compound & space group & system & theory & remark & result \\
\hline
beta-Si$_{3}$N$_{4}$ & #176 & vacancy–vacancy complex ($\mathrm{Vac_{N}}$–$\mathrm{Vac_{Si}}$), charge 0, spin 1/2, on the N site with 3 Si at a mean 1.73 Å, about Cs symmetry, nucleus: N with 2 Si at 1.62 to 1.63 Å, 3.06 Å from the atom with the most spin, mean of 2 alike & PBEsol on HSE06 geometries & - & a$_{iso}$(¹⁴N) 8.57 MHz; axial part b of the ¹⁴N hyperfine interaction (A∥ = a$_{iso}$ + 2b) 5.21 MHz; e²Qq/h (¹⁴N) -1.03 MHz; spin density integrated over the atom's Voronoi cell 0.112 electrons \\
GaN & - & P–F complex ($\mathrm{P_{N}}$–$\mathrm{F_{i}}$), charge 0, spin 1/2, about Cs symmetry, nucleus: N with 4 Ga at 1.93 to 1.98 Å, 3.19 Å from the atom with the most spin & HSE06 & this charge is never the stable one & a$_{iso}$(¹⁴N) 14.5 MHz; axial part b of the ¹⁴N hyperfine interaction (A∥ = a$_{iso}$ + 2b) 4.81 MHz; spin density integrated over the atom's Voronoi cell 0.091 electrons; N$_{s}$↑ − N$_{s}$↓ in the atom's PAW sphere 0.006 electrons; p-projected spin magnetization within the atom's PAW sphere 0.064 electrons \\